We ran r2SCAN meta-GGA on KRbCdZn2Se4 (Cm) and found that its mean distance from the Cd site to its 10 nearest neighbours is 3.161 Å.